First-principles data

| formula | symmetry | system | theory | remark | result |
|---|---|---|---|---|---|
| Ru4IrNi3 | Fmm2 | -3% (010) biaxial strain, out-of-plane dimension fixed | DFT-PBEsol | - | density of states within about 0.2 eV of the Fermi energy 1.235 states/eV per atom; strain energy 55.42 meV/atom; mean in-plane stress (negative in compression) -25.31 GPa |
| Ca2SnPbO6 | Fm-3m | on the lattice of Sr2SnPbO6 | DFT-r2SCAN | - | avg. NN distance rNN 2.221 Å; mean distance between the calcium site and the 12 closest atoms 2.935 Å |
| WMoSe3Te | P3m1 | -4.5% uniaxial strain along [1-100] | GW (G0W0@LDA) | doubtful | computed minimum direct band gap 1.460 eV |
| In6Se5S | - | two-dimensional crystal | DFT (LDA) | - | average electron effective mass 0.18 m_0 |